[GGA-PBEsol] NaLi2F3 (space group P2/m), -0.5% biaxial strain in the (010) plane: theoretical smallest direct gap = 7.545 eV